DFT results

crystal; space group; theory; electron effective mass [m_e]
Mg2BeCd3Se6; P3m1, trigonal; LDA; 0.11